Simulation summary

r2SCAN+rVV10 gives Ga$_3$AsS$_3$ in #8 a modulus of rigidity (G) of 31 GPa and an E-modulus of 78 GPa.

DFT (r2SCAN) gives a dilute O dopant in scandium titanium tantalum carbide (Sc$_{17}$Ti$_4$Ta$_4$C$_{21}$) in #2 a solution energy of O on the C site of -7.77 eV, a solution energy of O on the C site at saturation of -0.93 eV and a relaxation volume of O on the C site of -6.3 Å3.

DFT (r2SCAN) gives lanthanum gadolinium aluminum oxide (LaGd$_5$Al$_6$O$_{18}$) in #150 (remark: the magnetic order is undecided) a net spin moment of 0.23 μB per atom.

r2SCAN+U predicts that yttrium copper oxide (Y$_2$Cu$_2$O$_5$) in #6 has a bulk modulus B of 102 GPa.

DFT (r2SCAN) gives AgZn3GaS5 in P1 a bulk modulus B of 74 GPa.

the study of doping limits (r2SCAN+rVV10, against HSE06's band edges) predicts that GaAlSeS in P63mc has an n-type doping limit below the conduction band minimum of -0.27 eV.

r2SCAN+rVV10 predicts that In$_4$GeTe$_4$ in #205 has an atomic volume of 32.4 A^3/atom.

DFT (r2SCAN) gives Bi$_7$SbO$_{12}$ in #6 a theoretical E$_g$^dir of 1.98 eV.